DFT results

compound & space group & system & functional & γ$_{surf}$ [J/m2] \\
\hline
LaZnGa3 & P21/m & (001) surface, 17.1 Å film & PET-OMat-S (machine-learned potential) & 0.74 \\